Simulation summary

Q: What does r2SCAN meta-GGA give for Ni2AuSn (space group Fm-3m, #225)?
A: The frequency of the lowest Γ-point optical mode (negative values denote imaginary frequencies) is 132.5 1/cm.

Task: estimate the r2SCAN meta-GGA result for Ga2Si2O7 (space group C2/m).
Answer: frequency of the lowest Γ-point optical mode (negative values denote imaginary frequencies) 96.46 1/cm

Task: estimate the r2SCAN meta-GGA result for tetragonal scheelite BiVO4 ((110) biaxial strain, ε = -3%).
Answer: frequency of the lowest Γ-point optical mode (negative values denote imaginary frequencies) 66.53 1/cm, relative permittivity ε_r (electronic contribution, averaged over directions) 6.671 and directionally averaged long-wavelength refractive index 2.583
As measured, unstrained BiVO4 (phase not stated) has a refractive index of 2.45 (at 670 nm, mean index).

Q: What does DFT (PBEsol) give for Ba3Ti2O7 (space group Fmm2, #42)?
A: The frequency of the lowest Γ-point optical mode (negative values denote imaginary frequencies) is 76.46 1/cm, the relative permittivity ε_r (electronic contribution, averaged over directions) is 5.500 and the directionally averaged long-wavelength refractive index is 2.345.

Task: estimate the EAM (force field) result for AgCu2Al (space group P-6m2, #187).
Answer: frequency of the lowest Γ-point optical mode (negative values denote imaginary frequencies) 60.30 1/cm

Task: estimate the DFT (PBEsol) result for KLi2P (space group R3m, #160).
Answer: frequency of the lowest Γ-point optical mode (negative values denote imaginary frequencies) 69.21 1/cm

Task: estimate the PET-OMAD-S (machine-learned potential) result for SrScAlTeSe3 (space group Aem2).
Answer: frequency of the lowest Γ-point optical mode (negative values denote imaginary frequencies) 48.44 1/cm

Task: estimate the r2SCAN meta-GGA result for Ni2Ge (space group P63/mmc, #194) ((11-20) biaxial strain, ε_∥ = +1%, ε_⊥ = 0).
Answer: frequency of the lowest Γ-point optical mode (negative values denote imaginary frequencies) 92.96 1/cm

Task: estimate the MACE-MPA-0 (machine-learned potential) result for Zr3Te (space group Pm-3m, #221).
Answer: frequency of the lowest Γ-point optical mode (negative values denote imaginary frequencies) 124.2 1/cm

Task: estimate the DFT (PBEsol) result for Mo2Ag2Cu (space group I4mm, #107) (12 GPa).
Answer: frequency of the lowest Γ-point optical mode (negative values denote imaginary frequencies) 93.76 1/cm

Task: estimate the MACE-MPA-0 (machine-learned potential) result for MgPdAgIn (space group F-43m, #216).
Answer: frequency of the lowest Γ-point optical mode (negative values denote imaginary frequencies) 84.50 1/cm

Task: estimate the SevenNet-l3i5 (machine-learned potential) result for Ba2SrRuS6 (space group I4/m).
Answer: frequency of the lowest Γ-point optical mode (negative values denote imaginary frequencies) -44.55 1/cm

Q: What does DFT (PBEsol) give for Ti2GeSi2 (space group Immm, #71)?
A: The frequency of the lowest Γ-point optical mode (negative values denote imaginary frequencies) is 78.53 1/cm.

Q: What does r2SCAN meta-GGA give for Ga2TeSSe (space group Cc, #9)?
A: The frequency of the lowest Γ-point optical mode (negative values denote imaginary frequencies) is 50.20 1/cm, the relative permittivity ε_r (electronic contribution, averaged over directions) is 5.913 and the directionally averaged long-wavelength refractive index is 2.432.

Task: estimate the DFT (PBEsol) result for Ca2Cu2NAs (space group P-6m2, #187).
Answer: frequency of the lowest Γ-point optical mode (negative values denote imaginary frequencies) -166.4 1/cm

Q: What does DFT (PBEsol) give for Ru3Zn (space group P-6m2, #187) ((10-10) biaxial strain, ε_∥ = +2%, ε_⊥ = 0)?
A: The frequency of the lowest Γ-point optical mode (negative values denote imaginary frequencies) is 85.65 1/cm.